DFT results

## (110) double perovskite Ba2YOsO6 surface, 11.8 Å thick layer
hybrid DFT (HSE06) results
remark: not the ground state; doubtful
calculated band gap: 0.73 eV